DFT results

Zr₃Co₃Ge₂Si (P-6, No. 174) | revPBE | net magnetization: 0.08 Bohr magnetons per atom
W₃ReS₈ (P-6m2, No. 187), at 0.5 GPa | GGA-PBEsol | net magnetization: 0.02 Bohr magnetons per atom